Calculated properties

## LaFeGa<sub>5</sub> (P4/mmm, tetragonal)
DFT-PBEsol results
remark: not the ground state; doubtful
wavenumber of the lowest-lying optical phonon at the Brillouin zone centre (negative if imaginary): 57.01 cm-1

## GaAlPSb (Pmm2, orthorhombic), (010)-plane biaxial strain: +1%
DFT-PBEsol results
wavenumber of the lowest-lying optical phonon at the Brillouin zone centre (negative if imaginary): 72.66 cm-1
average lattice thermal conductivity at 300 K: 23.84 W m⁻¹ K⁻¹
directionally averaged lattice thermal conductivity at 300 K without isotope scattering: 24.42 W m⁻¹ K⁻¹

## ZrRuSi<sub>2</sub> (R-3m, rhombohedral), constrained to the ZrCoSi<sub>2</sub> lattice
DFT-PBEsol results
wavenumber of the lowest-lying optical phonon at the Brillouin zone centre (negative if imaginary): 195.1 cm-1

## dhcp Pd, +1.6% [11-20] uniaxial strain, lateral dimensions fixed
DFT (r2SCAN) results
wavenumber of the lowest-lying optical phonon at the Brillouin zone centre (negative if imaginary): 44.47 cm-1